First-principles data

compound & space group & system & functional & result \\
\hline
AlB2-type TaB2 & P6/mmm & - & DFT (PBEsol) & elastic constant C13 212.2 GPa; elastic constant C33 479.3 GPa; elastic constant C44 235.1 GPa; Drude plasma energy (mean over directions) 9.228 eV; Drude plasma energy (in the basal plane) 9.114 eV; Drude plasma energy (along c) 9.450 eV \\
rhombohedral N2NaTa & R-3m & - & PBE0@PBE & calculated band gap 2.95 eV \\
tetragonal GeHf2 & I4/mcm & - & DFT (PBEsol) & volume 18.8 Å³ per atom \\
zinc-blende ZnS & F-43m & +3% biaxial strain in the (001) plane, other dimensions held & PET-OMat-S (machine-learned potential) & energy relative to the unstrained cell 16.28 meV/atom; mean in-plane stress, positive in tension 4.025 GPa \\